{"compound": "CuAl3As2Se2(001)", "space_group": "#115", "method": "band alignment (HSE06, as a correction to r2SCAN+rVV10)", "barrier height min(Φe, Φh) from CdTe at the HSE06 level [eV]": -0.28, "HSE06 valence band offset (hole barrier) from CdTe at the most stable surface [eV]": -0.28, "HSE06 CBO vs. CdTe at the lowest-energy facet [eV]": 0.73}
{"compound": "Li2TcI6", "space_group": "R-3", "system": "(0001) surface", "method": "band alignment (HSE06, as a correction to r2SCAN+rVV10)", "barrier height min(Φe, Φh) from CdTe at the HSE06 level [eV]": -0.67, "HSE06 valence band offset (hole barrier) from CdTe at the most stable surface [eV]": 0.89, "HSE06 CBO vs. CdTe at the lowest-energy facet [eV]": -0.67}
{"compound": "Bi2O2Se(001)", "space_group": "#139", "system": "against: CdTe", "method": "band alignment (HSE06, as a correction to r2SCAN+rVV10)", "remark": "about 0.6 eV less on a face of like energy", "barrier height min(Φe, Φh) from CdTe at the HSE06 level [eV]": -0.52}
{"compound": "Y3CoO6(110)", "space_group": "#36", "method": "band alignment (HSE06, as a correction to r2SCAN+rVV10)", "barrier height min(Φe, Φh) from CdTe at the HSE06 level [eV]": 0.21, "HSE06 valence band offset (hole barrier) from CdTe at the most stable surface [eV]": 0.21, "HSE06 CBO vs. CdTe at the lowest-energy facet [eV]": 1.53}